Simulation summary

optB88-vdW predicts that HfSn3O8 [P-4m2] has a calculated min. direct gap of 1.954 eV.
HSE06+D3(BJ) gives ordered In₀.₃₇₅Ga₀.₆₂₅Se₀.₆₂₅S₀.₃₇₅ [P3m1, trigonal] (3 GPa) a calculated E_g of 1.5 eV.
PBEsol+DMFT predicts that YNbN2 [P63/mmc] (+3% biaxial strain in the (0001) plane) has a largest persistent d-electron local moment in the paramagnet of 0.053 Bohr magnetons and a largest instantaneous d-electron local moment of 1.587 Bohr magnetons.
SOGGA gives CdNa₂Se₂ [P3m1, trigonal] a harmonic average of the effective mass of holes over crystal directions of 0.239 m₀.
PET-OMat-S (machine-learned potential) predicts that GaAgCoSe₂S [P1, triclinic] (remark: not the ground state) has a volume of 23 Å³ per atom.
DFT-r2SCAN predicts that Sn₈IrZn₃ [Pm3̄m, cubic] has a volume of 24 Å³ per atom.
PET-OMAD-S (machine-learned potential) predicts that fcc Y [Fm3̄m, cubic] has a polycrystalline Poisson's ratio ν (Hill average) of 0.238, a v_L (polycrystal) of 3.753 km s⁻¹, a transverse elastic wave velocity in the polycrystal of 2.200 km s⁻¹ and a θ_D from the mean sound velocity of 231.7 K. As measured, Y (P63/mmc) has a transverse speed of sound of 2.38 km/s (293 K) and a Debye temperature of 218 K. As measured, Y (hcp, P63/mmc) has a Poisson's ratio of 0.265 (production-grade metal). As measured, Y (α, P63/mmc) has a longitudinal speed of sound of 4280 m/s.
rev-vdW-DF2 gives Ta3RuN4 [P-6m2] a D(E) averaged from about 0.2 eV below to about 0.2 eV above E_F of 0.480 states/eV per atom.